{"formula": "Ti4MoWC4", "sg": "Pm", "case": "-0.75% (001) biaxial strain", "xc": "r2SCAN", "calculated band gap [eV]": 0.00}
{"formula": "Sc2SnTe", "sg": "R3m", "xc": "HSE06", "lowest optical phonon at the zone centre (negative if imaginary) [cm⁻¹]": 96.89}
{"formula": "Zr2AuCu", "sg": "Pmm2", "xc": "r2SCAN+rVV10", "density of states within about 0.2 eV of the Fermi level [states/eV per atom]": 1.039, "mean Fermi velocity [10⁵ m/s]": 2.782}
{"formula": "In2GaAlSb3As", "sg": "P1", "xc": "PBEsol", "volume [Å³/atom]": 29.9}
{"formula": "Au4Mg3In5", "sg": "P-43m", "xc": "LDA", "volume [Å³/atom]": 21.7}
{"formula": "Zn2Hg4Se5Te", "sg": "P3m1", "case": "+1% (10-10) biaxial strain", "xc": "PBEsol", "remark": "without LO-TO splitting", "highest zone-center phonon [cm-1]": 212}
{"formula": "Mg3Y", "sg": "Pm-3m", "xc": "HSE06", "lowest optical phonon at the zone centre (negative if imaginary) [cm⁻¹]": 158.4}
{"formula": "KHSe", "sg": "R3m", "xc": "PBEsol", "electron effective mass [m_e]": 0.31}
{"formula": "BaCdS2", "sg": "R-3m", "xc": "HSE06", "remark": "doubtful: two programs disagree under PBEsol", "lattice constant c [Å]": 22.85}
{"formula": "Na2LaBiTeS3", "sg": "Pm", "case": "+0.5% strain applied along the [001] axis", "xc": "MACE-MPA-0+D3(BJ) (machine-learned potential)", "volume [Å³/atom]": 26.0}
{"formula": "BaCaZnBi2", "sg": "Cmc21", "case": "+1.5% (001) biaxial strain", "xc": "r2SCAN", "longest distance from Ca to its first shell of neighbours [Å]": 3.301, "strain normal to the (001) plane [%]": -0.891}
{"formula": "In2Al2AsN3", "sg": "P3m1", "xc": "LDA", "volume [Å³/atom]": 15.1}
{"formula": "ScAuCo4", "sg": "F-43m", "xc": "r2SCAN+rVV10", "formation energy [eV/atom]": -0.21}
{"formula": "Sc2InAlN4", "sg": "C2/m", "case": "-0.8% uniaxial strain along [100]", "xc": "PET-MAD-S 1.6 (machine-learned potential)", "remark": "without LO-TO splitting", "highest zone-center phonon [cm-1]": 691}
{"formula": "Ge5SSe2Te2", "sg": "R3m", "xc": "HSE06", "volume [Å³/atom]": 24.4}
{"formula": "Zr2TaN3", "sg": "C2/m", "xc": "r2SCAN", "volume [Å³/atom]": 11.5}
{"formula": "Be2CdZn2S5", "sg": "R3m", "xc": "PBEsol", "calculated smallest direct gap [eV]": 2.097}
{"formula": "K2SnSeTe", "sg": "P21/m", "xc": "PET-OMat-S+D3(BJ) (machine-learned potential)", "bulk modulus [GPa]": 15}
{"formula": "zinc-blende InP", "sg": "F-43m", "case": "+5.4% shear strain between [001] and [110]", "xc": "vdW-DF-cx", "energy relative to the unstrained cell [meV/atom]": 9.643, "shear stress [GPa]": 2.180}
{"formula": "La2YO3", "sg": "P-3m1", "xc": "PBEsol", "volume [Å³/atom]": 15.4}
{"formula": "La2TeS", "sg": "R-3m", "xc": "r2SCAN+rVV10+SOC", "volume [Å³/atom]": 29.3}
{"formula": "3R-copper gallium oxide", "case": "-0.5% (10-10) biaxial strain", "xc": "HSE06", "lowest optical phonon at the zone centre (negative if imaginary) [cm⁻¹]": 129.4}
{"formula": "Sc3ZrAs2", "sg": "P-4m2", "case": "on the lattice of Sc3ZrSb2", "xc": "HSE06", "density of states within about 0.2 eV of the Fermi level [states/eV per atom]": 0.563}
{"formula": "AgIrS2", "sg": "R-3m", "xc": "r2SCAN", "electron effective mass [m_e]": 0.32}